First-principles data

N_O with an additional F near the a-SiO₂/a-InGaZnO₄ interface, model 2, within non-crystalline InGaZnO₄, 3.5 Å from interface no. 1 | TASK (remark: one site in one model; the glass itself may hold the carrier; includes a wider rearrangement of the stack; an unsure charge correction; the same calculation in HSE06 missed its lab check) | thermodynamic transition level ε(+4/+3) relative to the valence band maximum of amorphous InGaZnO₄ 0.55 eV
oxygen vacancy near the a-Al₂O₃/a-InGaZnO₄ interface, site with 2 Al and 1 Ga neighbors in amorphous Al₂O₃, 1.2 Å away from interface 1 | TASK (remark: one site in one model; includes a wider rearrangement of the stack; not converged with the cell's size; a lower structure may be missing; the same calculation in HSE06 missed its lab check) | thermodynamic transition level ε(+2/0) relative to the valence band maximum of amorphous InGaZnO₄ 2.36 eV